- intermediate 2 for HF/H3O⁺ cleavage of the Si–N bond of Si(NHSiH3)2F–NHSiH3, a cluster model of silicon nitride, in water, 3 further explicit waters, etchant at 1 mol/L, its parts already together, associative path; at this point: adduct: ωB97M-V/SMD//B3LYP-D4 Wiberg bond order between the central Si and the leaving N 0.56, IAO charge on the leaving N -0.95 e
- fourth transition state in the aqueous cleavage of the Si-N bond of Si(CH3)(NH2)2-NHSiH3 (a cluster model of SiCN) by H2F3⁻, 3 further explicit waters, etchant at 1 mol/L, associative path; at this point: H transfer: ωB97M-V/SMD//B3LYP-D4 Wiberg bond order between the central Si and the leaving N 0.50, IAO charge on the central Si atom 1.73 e, IAO charge on the leaving N -1.02 e
- first intermediate in the aqueous cleavage of the Si-N bond of Si(OSiH3)2(NH2)-NHSiH3 (a cluster model of silicon oxynitride) by H2F3⁻, 3 further explicit waters, etchant at 1 mol/L, associative path; at this point: adduct: ωB97M-V/SMD//B3LYP-D4 Wiberg bond order between the central Si and the leaving N 0.76, IAO charge on the central Si atom 1.83 e, IAO charge on the leaving N -1.17 e, Wiberg bond index of the newly formed Si–F bond 0.46
- the second transition state in the aqueous cleavage of the Si-N bond of Si(CH2SiH3)(OH)2-NHSiH3 (a cluster model of SiCN) by HF2⁻ with NH4⁺, 3 further explicit waters, etchant at 1 mol/L, its parts already together, associative path; at this point: Si-N breaks: ωB97M-V/SMD//B3LYP-D4 Wiberg bond order between the central Si and the leaving N 0.19, IAO charge on the central Si atom 1.83 e, IAO charge on the leaving N -0.98 e
- the second intermediate in the aqueous cleavage of the Si-N bond of Si(NHSiH3)(NH2)2-NHSiH3 (a cluster model of silicon nitride) by HF with H3PO4, 3 further explicit waters, etchant at 1 mol/L, its parts already together, associative path; at this point: adduct: ωB97M-V/SMD//B3LYP-D4 Wiberg bond order between the central Si and the leaving N 0.64, IAO charge on the central Si atom 1.75 e, IAO charge on the leaving N -1.16 e
- TS2 of aqueous Si-N scission by OH⁻ (silicon nitride modeled as the cluster Si(OH)3-NHSiH3), no further explicit waters, etchant at 1 mol/L, associative path; at this point: Si-N breaks and H transfer: ωB97M-V/SMD//B3LYP-D4 Wiberg bond order between the central Si and the leaving N 0.22, IAO charge on the central Si atom 1.89 e, IAO charge on the leaving N -1.25 e